DFT results

formula  symmetry  system  functional  remark  result
CaGaGeH  P3m1, no. 156  -  GGA-PBE  doubtful  mean nearest-neighbour (NN) spacing 2.125 angstrom
InScAl2N4  Pm, no. 6  on the lattice of InGaAl2N4  GGA-PBE  -  mean nearest-neighbour (NN) spacing 1.923 angstrom; average of the 4 shortest interatomic distances from the Sc site 2.059 angstrom